According to r²SCAN, NbTa4C4 (I4/m) has a surface energy of the easiest face's energetically favored termination at the upper limit of the C chemical potential of 1.96 J/m² and a WF of the most easily formed facet in its most stable termination at the carbon-rich chemical potential limit of 3.66 eV.

At the r²SCAN level, alpha-tantalum hemicarbide (P-3m1) shows a surface energy of the easiest face's energetically favored termination at the upper limit of the C chemical potential of 3.13 J/m² and a WF of the most easily formed facet in its most stable termination at the carbon-rich chemical potential limit of 4.95 eV.

At the r²SCAN level, V3ZrC (Pnma) shows a surface energy of the easiest face's energetically favored termination at the upper limit of the C chemical potential of 2.17 J/m² and a WF of the most easily formed facet in its most stable termination at the carbon-rich chemical potential limit of 3.62 eV.

At the r²SCAN level, InZr4C3 (P63/mmc) shows a surface energy of the easiest face's energetically favored termination at the upper limit of the C chemical potential of 0.84 J/m² and a WF of the most easily formed facet in its most stable termination at the carbon-rich chemical potential limit of 4.28 eV.

According to r²SCAN, hafnium lead carbide MAX phase has a surface energy of the easiest face's energetically favored termination at the upper limit of the C chemical potential of 0.44 J/m² and a WF of the most easily formed facet in its most stable termination at the carbon-rich chemical potential limit of 4.79 eV.

At the r²SCAN level, diniobium carbide (P-3m1) shows a surface energy of the easiest face's energetically favored termination at the upper limit of the C chemical potential of 2.62 J/m² and a WF of the most easily formed facet in its most stable termination at the carbon-rich chemical potential limit of 4.62 eV.

According to r²SCAN, V2SiC (P63/mmc) (rich: C) has a surface energy of the easiest face's energetically favored termination at the upper limit of the C chemical potential of 2.05 J/m² and a WF of the most easily formed facet in its most stable termination at the carbon-rich chemical potential limit of 4.10 eV.

At the r²SCAN level, Mo2Ga2C (P63/mmc) shows a surface energy of the easiest face's energetically favored termination at the upper limit of the C chemical potential of 1.47 J/m² and a WF of the most easily formed facet in its most stable termination at the carbon-rich chemical potential limit of 4.43 eV.

At the r²SCAN level, Y3CBi (Pm-3m) (rich: C) shows a surface energy of the easiest face's energetically favored termination at the upper limit of the C chemical potential of 0.43 J/m².

According to r²SCAN, Al3Hf2C4 (P63/mmc) has a surface energy of the easiest face's energetically favored termination at the upper limit of the C chemical potential of 1.40 J/m² and a WF of the most easily formed facet in its most stable termination at the carbon-rich chemical potential limit of 4.13 eV.

At the r²SCAN level, Zr2Mo2C3 (C2/m) shows a surface energy of the easiest face's energetically favored termination at the upper limit of the C chemical potential of 1.89 J/m² and a WF of the most easily formed facet in its most stable termination at the carbon-rich chemical potential limit of 3.74 eV.

At the r²SCAN level, TiCrC2 (R-3m) (rich: C) shows a surface energy of the easiest face's energetically favored termination at the upper limit of the C chemical potential of 1.52 J/m² and a WF of the most easily formed facet in its most stable termination at the carbon-rich chemical potential limit of 4.28 eV.

At the r²SCAN level, Zr3AlC2 MAX phase (P63/mmc) shows a surface energy of the easiest face's energetically favored termination at the upper limit of the C chemical potential of 1.82 J/m² and a WF of the most easily formed facet in its most stable termination at the carbon-rich chemical potential limit of 4.54 eV.

According to r²SCAN, NbTi2C3 (Pnma) has a surface energy of the easiest face's energetically favored termination at the upper limit of the C chemical potential of 1.61 J/m² and a WF of the most easily formed facet in its most stable termination at the carbon-rich chemical potential limit of 3.90 eV.

At the r²SCAN level, TaZr2C3 (Pnma) shows a surface energy of the easiest face's energetically favored termination at the upper limit of the C chemical potential of 1.57 J/m² and a WF of the most easily formed facet in its most stable termination at the carbon-rich chemical potential limit of 3.43 eV.